| Formula | Space group | Case | Functional | Remark | Result | measured |
|---|---|---|---|---|---|---|
| AlTlF4 | I4/mcm | +1.5% biaxial strain in the (110) plane | PBE | - | direction-averaged hole mass m_h (harmonic mean) 1.299 m₀ | - |
| Sr2SnGeF8 | P4mm | on the lattice of Ba2SnGeF8 | r2SCAN+rVV10 | - | direction-averaged hole mass m_h (harmonic mean) 3.370 m₀ | - |
| In4SeS3 | P1 | - | r2SCAN+D3(BJ) | - | direction-averaged hole mass m_h (harmonic mean) 0.382 m₀ | - |
| Mg2GaAl3O8 | C2/m | - | PBEsol+D3 | doubtful | direction-averaged hole mass m_h (harmonic mean) 1.061 m₀ | - |
| RbLiTa2O6 | R3 | on the lattice of KLiTa2O6 | PBE | - | direction-averaged hole mass m_h (harmonic mean) 1.589 m₀ | - |
| Cd3ZnSe4 | Pm | +0.8% uniaxial strain along [100] | LDA | - | direction-averaged hole mass m_h (harmonic mean) 0.153 m₀; E(ε) − E(0) 0.380 meV per atom; σ (uniaxial, tension positive) 0.596 GPa | - |
| Sn3GeSi2N8 | Pm | +2% biaxial strain in the (001) plane, other dimensions held | PBE | doubtful | direction-averaged hole mass m_h (harmonic mean) 2.068 m₀ | - |
| 4H-SiC | - | - | PBE | - | direction-averaged hole mass m_h (harmonic mean) 0.615 m₀ | hole mass 1 m_e (4H, density-of-states) |
| PbSrHf2O6 | Pmm2 | - | PBE | doubtful | direction-averaged hole mass m_h (harmonic mean) 1.721 m₀ | - |
| In2GaPAs2 | Cm | - | r2SCAN+D4 | - | direction-averaged hole mass m_h (harmonic mean) 0.106 m₀ | - |
| Hf2PbBaO6 | P4/mmm | at 5 GPa | PBEsol | doubtful | direction-averaged hole mass m_h (harmonic mean) 1.528 m₀ | - |
| Pt4SeS7 | - | sheet, +1% biaxial strain in its plane | GLLB-SC | - | direction-averaged hole mass m_h (harmonic mean) 1.060 m₀ | - |
| Ga3ScCdMgO8 | R3m | on the lattice of MgCdAlGa3O8 | PBEsol | - | direction-averaged hole mass m_h (harmonic mean) 1.075 m₀ | - |
| GaInS2 | I222 | - | PBE | doubtful: the gap is so narrow that the bands may be inverted | direction-averaged hole mass m_h (harmonic mean) 0.544 m₀ | - |
| Al2ScInN4 | P3m1 | -1% biaxial strain in the (10-10) plane | r2SCAN | - | direction-averaged hole mass m_h (harmonic mean) 0.855 m₀; E(ε) − E(0) 2.388 meV per atom; average in-plane stress (σ_xx + σ_yy)/2 (tensile > 0) -3.042 GPa | - |
| ZnCdS2 | P3m1 | +2.4% biaxial strain in the (10-10) plane | mBJ | - | direction-averaged hole mass m_h (harmonic mean) 0.839 m₀ | - |